First-principles data

cubic diamond (carbon); GW (G₀W₀@LDA); computed smallest direct gap: 7.315 eV [experiment: smallest direct gap = 7.4 eV (diamond, single crystal, 300 K, type IIa, optical)]
lead cadmium selenide PbCdSe2 [Cm, no. 8]; HSE06; computed smallest direct gap: 1.676 eV